Simulation summary

| compound | symmetry | case | measured | functional | remark | result |
|---|---|---|---|---|---|---|
| ordered YSc<sub>0.5</sub>In<sub>0.5</sub>N<sub>2</sub> | R3m | ε<sub>biax</sub> = -3% in the (0001) plane | - | vdW-DF-C09 | - | average electron effective mass 0.33 m_e |
| PbSrHfZrO<sub>6</sub> | F-43m | - | - | DFT (LDA) | - | formation energy from the elements -3.28 eV atom⁻¹ |
| MnZn<sub>3</sub> | P4/mmm | - | - | DFT-PBE | - | a 3.902 Å; lattice constant c 3.664 Å; mass density 7.476 g/cm^3; average nearest-neighbor distance ⟨d<sub>NN</sub>⟩ 2.676 Å |
| Sc<sub>3</sub>Ga<sub>2</sub>AlN<sub>6</sub> | C2/m | - | - | PET-MAD-S 1.6 (machine-learned potential) | - | min. optical phonon freq. at Γ (imag. as negative) 24.94 1/cm |
| Na<sub>10</sub>EuSn<sub>12</sub> | I-43m | - | - | PBE+U | - | net spin moment 0.30 μ_B/atom |
| Ru3Ga | Fm-3m | - | - | DFT-PBEsol | - | cell volume per atom 13.7 Å^3/atom |
| spinel tin nitride | Fd-3m | - | density 7.42 g/cm³ (γ, spinel), a = 9.037 Å (γ, spinel) | DFT-PBEsol | - | mass density 7.406 g/cm^3; average nearest-neighbor distance ⟨d<sub>NN</sub>⟩ 2.122 Å; a 9.042 Å; minimum pair distance r<sub>min</sub> around Sn sites 2.098 Å |
| 2H-tin disulfide | - | - | - | PBE+D3 | - | cell volume per atom 23.3 Å^3/atom |
| K2Au3 | Immm | +1.2% biaxial strain in the (001) plane | - | DFT-PBEsol | - | density of electronic states g(E) within roughly 0.2 eV on either side of the Fermi level 0.207 states/eV per atom; average in-plane stress (σ<sub>xx</sub> + σ<sub>yy</sub>)/2 (tensile > 0) 1.660 GPa |
| TaMoGeSi<sub>3</sub> | Amm2 | - | - | DFT-PBEsol | - | formation energy from the elements -0.45 eV atom⁻¹ |
| Sr2NbTiO6 | P4/mmm | -2% uniaxial strain along [001] | - | DFT-PBE | - | mean lateral strain ε<sub>lat</sub> 0.432 % |
| La<sub>2</sub>MoN<sub>2</sub>O<sub>2</sub> | P-6m2 | at p = 2.5 GPa | - | DFT (r2SCAN) | - | density of electronic states g(E) within roughly 0.2 eV on either side of the Fermi level 0.131 states/eV per atom; max. atomic spin moment m<sub>s</sub> 0.747 μ_B |
| IrCoCu2Al4 | Cmm2 | +2.25% uniaxial strain along [010] | - | MACE-MPA-0 (machine-learned potential) | - | cell volume per atom 13.2 Å^3/atom |
| SnTi<sub>3</sub>CGe<sub>3</sub> | Cm | - | - | DFT-PBE | - | formation energy from the elements -0.11 eV atom⁻¹ |
| PbSnTe2 | P4/mmm | -0.75% uniaxial strain along [100] | - | vdW-DF | - | cell volume per atom 37.0 Å^3/atom |
| monoclinic NaOH | P21/m | -2% uniaxial strain along [100] | unstrained NaOH (orthorhombic, Cmcm): refractive index 1.472 (at 589 nm, greatest principal value) | DFT-PBE | - | min. optical phonon freq. at Γ (imag. as negative) -138.1 1/cm; mean high-frequency relative permittivity 2.336; isotropically averaged refractive index n(λ → ∞) 1.528 |
| Sc<sub>5</sub>InN<sub>6</sub> | P2/m | - | - | hybrid DFT (HSE06) | - | calculated E<sub>g</sub> (direct) 1.549 eV |
| B1 potassium bromide | - | at p = 1 GPa | KBr (rock salt, Fm-3m) at ambient pressure: electron mass 0.71 m_e (polaron mass) | PBE+D3(BJ) | - | average electron effective mass 0.37 m_e |
| ε-FeSi | P213 | +1.6% biaxial strain in the (001) plane | - | DFT-PBEsol | - | E<sub>strained</sub> − E<sub>unstrained</sub> 7.407 meV/atom; average in-plane stress (σ<sub>xx</sub> + σ<sub>yy</sub>)/2 (tensile > 0) 6.871 GPa |
| Si2CGe | P3m1 | +3% biaxial strain in the (0001) plane | - | DFT-PBEsol | - | density of electronic states g(E) within roughly 0.4 eV on either side of the Fermi level 0.160 states/eV per atom |
| HfTi3O8 | P-4m2 | -1% biaxial strain in the (100) plane | - | GFN1-xTB (tight binding) | - | cell volume per atom 10.8 Å^3/atom |
| manganese telluride | P6<sub>3</sub>/mmc | - | MnTe (NiAs type, P63/mmc): ordered moment 5 μB (for Mn) | DFT-PBE | not the ground state | density of electronic states g(E) within roughly 0.2 eV on either side of the Fermi level 0.638 states/eV per atom; Fermi-surface average of v<sub>F</sub> 4.442 10⁵ m/s; spin polarisation near the Fermi level -3.50 %; max. atomic spin moment m<sub>s</sub> 3.928 μ_B |
| B20 cobalt monogermanide | P2<sub>1</sub>3 | - | - | DFT (r2SCAN) | - | density of electronic states g(E) within roughly 0.2 eV on either side of the Fermi level 0.428 states/eV per atom; spin polarisation near the Fermi level -13.34 %; max. atomic spin moment m<sub>s</sub> 1.033 μ_B |
| 4H-Ag | P63/mmc | +6.75% shear strain between [1-100] and [0001] | - | PET-MAD-S 1.6 (machine-learned potential) | - | E<sub>strained</sub> − E<sub>unstrained</sub> 5.663 meV/atom; shearing stress (τ) 1.481 GPa |
| In<sub>5</sub>Cl<sub>9</sub> | R-3c | at p = 6 GPa | - | DFT (r2SCAN) | - | reciprocal of the direction-averaged inverse hole effective mass 1.503 m_e |
| ZrFe<sub>6</sub>Si<sub>6</sub> | P6/mmm | - | - | DFT-PBE | doubtful | a 4.898 Å; lattice constant c 7.799 Å; mass density 6.096 g/cm^3; average nearest-neighbor distance ⟨d<sub>NN</sub>⟩ 2.426 Å |
| TiRu2IrO8 | P2/m | - | - | DFT-PBE | - | density of electronic states g(E) within roughly 0.4 eV on either side of the Fermi level 0.595 states/eV per atom |
| yttrium metaborate | Ibam | ε<sub>biax</sub> = +1.2% in the (100) plane | - | DFT (r2SCAN) | - | cell volume per atom 9.9 Å^3/atom |
| Mo2Ga | P63/mmc | - | - | DFT-PBE | - | mass density 9.379 g/cm^3; average nearest-neighbor distance ⟨d<sub>NN</sub>⟩ 2.612 Å; a 4.503 Å; lattice constant c 5.275 Å; average Mo-site bond length (first coordination sphere) 2.833 Å |
| MgCdZnTe<sub>3</sub> | P3m1 | - | - | DFT-PBE | - | reciprocal of the direction-averaged inverse hole effective mass 0.236 m_e |
| Fe<sub>6</sub>GaSn | P-6m2 | - | - | PET-OMat-S (machine-learned potential) | - | formation energy from the elements -0.02 eV atom⁻¹ |
| lead diselenite | P2<sub>1</sub>/c | uniaxial ε_[010] = -1.5%, ε<sub>⊥</sub> = 0 | - | r2SCAN+rVV10 | - | average electron effective mass 1.63 m_e |